According to PBEsol on r2SCAN+rVV10 geometries, perovskite CaTiO₃:Ba,Hf (1 Ba_Ca + 1 Hf_Ti per 8 f.u.) (single SQS, zero stress, space group P1, pseudocubic axes with a ≤ b ≤ c) (remark: not checked against measurements) has a mean Born dynamical charge of calcium in the a direction of 2.53 e, a mean Born effective charge Z*_bb of Ca of 2.53 e, a mean Z*_cc(Ca) of 2.53 e, a mean Born dynamical charge of barium in the a direction of 2.64 e, a mean Born effective charge Z*_bb of Ba of 2.85 e and a mean Z*_cc(Ba) of 2.67 e.